Simulation summary

antipolar orthorhombic (Pbca) ZrO2 with Ga on 6.25% of the cation sites and V on 6.25% of the cation sites, stress-free, one quasi-random Zr28Ga2V2O64 cell by r2SCAN+rVV10 → effective coordination number of Ga 5.7, mean bond length around Ga 2.032 Å, effective coordination number of Zr 6.8, mean bond length around Zr 2.143 Å, effective coordination number of V 5.2, mean bond length around V 1.904 Å
rock salt GaN with Be on 25% of the cation sites and Zr on 25% of the cation sites, stress-free, one quasi-random Ga24Be12Zr12N48 cell by r2SCAN+rVV10 → effective coordination number of Ga 5.0, mean bond length around Ga 2.071 Å, effective coordination number of Zr 5.3, mean bond length around Zr 2.175 Å, effective coordination number of Be 3.0, mean bond length around Be 1.713 Å
Be/Ge co-doped zinc-blende GaN (25% Be and 25% Ge, as fractions of cation sites), 0 GPa, Ga₂₄Be₁₂Ge₁₂N₄₈ quasirandom supercell, single configuration by r2SCAN+rVV10 → effective coordination number of Ga 3.9, mean bond length around Ga 1.931 Å, effective coordination number of Ge 4.0, mean bond length around Ge 1.865 Å, effective coordination number of Be 3.8, mean bond length around Be 1.789 Å
rock salt GaN with Mg on 37.5% of the cation sites and W on 12.5% of the cation sites, stress-free, one quasi-random Ga24Mg18W6N48 cell by r2SCAN+rVV10 → effective coordination number of Ga 5.4, mean bond length around Ga 2.096 Å, effective coordination number of Mg 5.8, mean bond length around Mg 2.188 Å, effective coordination number of W 4.8, mean bond length around W 1.977 Å
layered hexagonal (held flat) GaN with Zn on 8.33% of the cation sites and Ti on 8.33% of the cation sites, clamped to the wurtzite phase's (0001) plane at -2% biaxial strain, one quasi-random Ga40Zn4Ti4N48 cell by r2SCAN+rVV10 → effective coordination number of Ga 3.0, mean bond length around Ga 1.820 Å, effective coordination number of Zn 3.0, mean bond length around Zn 1.863 Å, effective coordination number of Ti 3.5, mean bond length around Ti 1.866 Å